r2SCAN+D3(BJ) gives neutral Zr on the Hf site (Zr$_{\mathrm{Hf}}$) in Hf$_2$N$_8$NbZr$_5$ in P2/m (relative to the pure elements, supercell of 32 atoms) (remark: doubtful: it includes the strain energy of another functional's geometry) a formation energy of -0.13 eV.
SCAN+rVV10 predicts that neutral Sr on the Sb site (Sr$_{\mathrm{Sb}}$) in PdSbSr in P6$_3$/mmc (relative to the pure elements, supercell of 24 atoms) (remark: doubtful: it includes the strain energy of another functional's geometry) has a formation energy of 2.34 eV.
DFT-HSE06 gives neutral Sc on the Pt site (Sc$_{\mathrm{Pt}}$) in CPtSc$_3$ in Imma (relative to the pure elements, supercell of 30 atoms) (remark: doubtful: it includes the strain energy of another functional's geometry) a formation energy of 3.73 eV.
DFT-r2SCAN predicts that a neutral Ga monovacancy (V$_{\mathrm{Ga}}$) in Ga$_2$N$_4$SnZn in Pmm2 (relative to the pure elements, supercell of 32 atoms) has a formation energy of 6.63 eV.
DFT-r2SCAN gives a neutral O vacancy (site 4 of 4) in La3CuO6 in Cmc21 (40-atom cell, from the pure elements) a formation energy of 2.12 eV.
DFT-r2SCAN gives a neutral Xe interstitial in Zr2S3 in P-31c (40-atom cell, S-rich) a formation energy of 5.72 eV.
DFT-HSE06 gives neutral Ca on the Ir site (Ca$_{\mathrm{Ir}}$) in Ca$_2$Ir$_3$Ti in P6$_3$/mmc (relative to the pure elements, supercell of 36 atoms) (remark: doubtful: it includes the strain energy of another functional's geometry) a formation energy of 2.73 eV.
DFT-HSE06 predicts that neutral Ag on the Bi site (Ag$_{\mathrm{Bi}}$) in Ag$_2$BiPSr$_2$ in P3m1 (relative to the pure elements, supercell of 24 atoms) (remark: doubtful: it includes the strain energy of another functional's geometry) has a formation energy of 1.97 eV.